Within HSE06, monoclinic SrBaGeS4 (P2_1/m) (uniaxial strain ∥ [100]: -0.8%) is found to have a largest S–ligand distance in the first coordination shell of 2.211 Å and a mean transverse normal strain of 0.199 %.

monoclinic W3TaS5Se3 (Cm) (under biaxial strain of +1% in the (100) plane) was studied in r²SCAN+D3(BJ), where its largest S–ligand distance in the first coordination shell equals 2.463 Å and its ε⊥ (normal to the (100) plane) equals -0.299 %.

triclinic CdZnCu4Si2S4Se4 (P1) (uniaxial strain ∥ [010]: +1%) was studied in r2SCAN, where its largest S–ligand distance in the first coordination shell equals 2.543 Å and its mean transverse normal strain equals -0.296 %.

triclinic Cd4ZnS4Se (P1) (uniaxial strain ∥ [010]: -0.5%) was studied in HSE06, where its largest S–ligand distance in the first coordination shell equals 2.556 Å and its mean transverse normal strain equals 0.167 %.

Within HSE06, Pb7S5Se2 (C2/m) (-1.5% biaxial strain in the (001) plane) is found to have a largest S–ligand distance in the first coordination shell of 3.000 Å and an ε⊥ (normal to the (001) plane) of 1.276 %.

RbKH2S2O6 (P1) (+1.5% uniaxial strain along [001]) was studied in HSE06, where its largest S–ligand distance in the first coordination shell equals 1.624 Å and its mean transverse normal strain equals -0.346 %.

monoclinic C16H6S6 (C2/c) (under 6 GPa pressure) was studied in r²SCAN+D3(BJ), where its largest S–ligand distance in the first coordination shell equals 1.733 Å and its relative volume change equals -18.31 %.

Within HSE06, Mg4ZnSSe4 (P1) (-1% uniaxial strain along [001]) is found to have a largest S–ligand distance in the first coordination shell of 2.463 Å and a mean transverse normal strain of 0.331 %.

monoclinic Ga2In2SSe3 (Pm) (under biaxial strain of -2.4% in the (001) plane) was studied in HSE06+D3, where its largest S–ligand distance in the first coordination shell equals 2.533 Å.

Within r²SCAN+D3(BJ), monoclinic C3H3BrN2S3 (P2_1/m) (under biaxial strain of -1% in the (001) plane) is found to have a largest S–ligand distance in the first coordination shell of 1.801 Å.

monoclinic C5H4Br2OS2 (C2/c) (under 2 GPa pressure) was studied in r²SCAN+D3(BJ), where its largest S–ligand distance in the first coordination shell equals 1.764 Å and its relative volume change equals -10.65 %.

P4S9 (P21/c) (-1% uniaxial strain along [100]) was studied in r²SCAN+D3(BJ), where its largest S–ligand distance in the first coordination shell equals 2.117 Å.

monoclinic C10H8N2S2 (P2_1/c) (under 3 GPa pressure) was studied in HSE06+D3, where its largest S–ligand distance in the first coordination shell equals 1.733 Å and its relative volume change equals -15.00 %.

monoclinic V2Cu2Se3S3 (Pm) (uniaxial strain ∥ [001]: -0.75%) was studied in r²SCAN+D3(BJ), where its largest S–ligand distance in the first coordination shell equals 2.389 Å and its mean transverse normal strain equals 0.243 %.

monoclinic Cd3PbS4 (Pm) (under biaxial strain of +2.25% in the (001) plane) was studied in HSE06, where its largest S–ligand distance in the first coordination shell equals 2.958 Å and its ε⊥ (normal to the (001) plane) equals -3.027 %.

orthorhombic CaAg2SiS4 (Pmn2_1) (under biaxial strain of +1.5% in the (001) plane) was studied in r2SCAN, where its largest S–ligand distance in the first coordination shell equals 2.151 Å and its ε⊥ (normal to the (001) plane) equals -2.018 %.